Simulation summary

Q: What does RPBE on rescaled r²SCAN geometries give for the Co_Cu-H_i pair in Cu (copper) [Fm$\bar{3}$m, No. 225] (separated by 1.63 Å, 3 host atoms adjacent to both, 3 Cu around H, 108-site supercell) (remark: not checked against measurements; the functionals find different magnetic states)?
A: The pair binding energy (positive when binding is favorable) is 0.069 eV.

Q: What does RPBE on rescaled r²SCAN geometries give for the Al-P pair (Al on Mo's site and P on Mo's site) in Mo [Im-3m] (108-site supercell) (remark: the same calculation in r2SCAN missed its lab check on indium's pairs in Cu and Ag; may not be converged with the k-mesh)?
A: The binding energy of the lowest-energy configuration found (positive = attractive) is 0.023 eV.